Simulation summary

HSE06 predicts that a (1 1 1)-oriented surface of LaY7O12 (space group I212121, #24) (outermost layer 3 O, subsurface 3 O and 3 O, from the bulk band edges) has an ionization energy of 6.50 eV.
HSE06 gives the (131) surface of Mg5ZnO6 (space group C2/m) (ending in Mg5ZnO6 over Mg5ZnO6, from the bulk band edges) an ionization energy of 5.91 eV.